Task: estimate the DFT-r2SCAN result for Mg₈ZnN₆ (112̄0) (#193).
Answer: surface energy 1.40 J/m^2

Q: What does DFT-r2SCAN give for triclinic NiV₂O₆ (100)?
A: The surface energy is 0.75 J/m^2.

Q: What does DFT-r2SCAN give for the (10-1) surface of Sc5O (C2/c)?
A: The surface energy is 1.23 J/m^2.

Q: What does DFT-PBEsol give for hexagonal CrSi₂ (0001) (no spin)?
A: The surface energy is 2.16 J/m^2.

Task: estimate the r2SCAN+rVV10 result for Sn₄As₃ (0001) (#166).
Answer: surface energy 0.52 J/m^2

Q: What does DFT-r2SCAN give for the (100) surface of Ruddlesden-Popper Sr3Fe2O6 (I4/mmm)?
A: The surface energy is 0.96 J/m^2.

Task: estimate the r2SCAN+rVV10 result for the (10-12) surface of Cd2MnTe3 (P3m1).
Answer: surface energy 0.45 J/m^2

Q: What does r2SCAN+rVV10 give for TlEr₃Te₂ (131) (#12)?
A: The surface energy is 0.77 J/m^2.

Q: What does DFT-r2SCAN give for Fe₂MnAl (001) (#139)?
A: The surface energy is 2.26 J/m^2.

Task: estimate the DFT-r2SCAN result for Zr₄Zn₂O (331) (#227).
Answer: surface energy 1.91 J/m^2

Q: What does DFT-r2SCAN give for LaAgZnAs₂ (101̄2) (#156)?
A: The surface energy is 0.57 J/m^2.

Task: estimate the DFT-r2SCAN result for SrAlGeF (011̄3) (#156) (remark: may be polar).
Answer: surface energy 0.81 J/m^2

Task: estimate the DFT-r2SCAN result for W₃Si₄ (110) (#139).
Answer: surface energy 2.39 J/m^2

Q: What does r2SCAN+rVV10 give for the (105) surface of RbTl2Sn2 (I4/mmm)?
A: The surface energy is 0.55 J/m^2.

Task: estimate the DFT-r2SCAN result for the (001) surface of ZrTiN2 (P4/mmm).
Answer: surface energy 1.56 J/m^2

Q: What does DFT-r2SCAN give for Mg₃Ag₂Ga₉ (130) (#71)?
A: The surface energy is 0.67 J/m^2.

Q: What does r2SCAN+rVV10 give for beta-BaZn₂As₂ (103)?
A: The surface energy is 0.62 J/m^2.

Task: estimate the r2SCAN+rVV10 result for α-CdCrO₄ (112) (no spin).
Answer: surface energy 0.60 J/m^2

Q: What does DFT-r2SCAN give for Y₃Ti₂N₄ (201) (#12)?
A: The surface energy is 1.42 J/m^2.

Task: estimate the DFT-r2SCAN result for Y₃GaN₂ (101̄0) (#194).
Answer: surface energy 1.07 J/m^2

Q: What does DFT-r2SCAN give for FeSiB (130) (#63)?
A: The surface energy is 0.78 J/m^2.

Q: What does r2SCAN+rVV10 give for Sb₃Se₄ (001) (#12)?
A: The surface energy is 0.15 J/m^2.

Q: What does r2SCAN+rVV10 give for Mg₂Cd₃Se₅ (101) (#119)?
A: The surface energy is 0.61 J/m^2.

Q: What does DFT-PBEsol give for LN-type ZnSnO₃ (112̄6) (remark: may be polar)?
A: The surface energy is 1.47 J/m^2.

Q: What does DFT-r2SCAN give for the (11-1) surface of Li3Zn2SbO6 (C2/m)?
A: The surface energy is 0.90 J/m^2.

Task: estimate the DFT-r2SCAN result for Zr₅Si₃ (411) (#140).
Answer: surface energy 1.94 J/m^2

Task: estimate the DFT-r2SCAN result for Ho₂Mg₃Ni₂ (111) (#65) (no spin).
Answer: surface energy 1.03 J/m^2

Task: estimate the r2SCAN+rVV10 result for SrPtAs (101̄2) (#194).
Answer: surface energy 0.95 J/m^2

Task: estimate the DFT-r2SCAN result for Sc₃TaRu₄ (310) (#229).
Answer: surface energy 2.56 J/m^2

Q: What does DFT-r2SCAN give for double perovskite LiLa₂NbO₆ (011) (remark: perhaps lowered by a distortion)?
A: The surface energy is 1.06 J/m^2.

Q: What does DFT-r2SCAN give for Pb₂TeS (101̄4) (#166)?
A: The surface energy is 0.22 J/m^2.

Task: estimate the DFT-r2SCAN result for Sc₂TlP (101̄4) (#166).
Answer: surface energy 0.83 J/m^2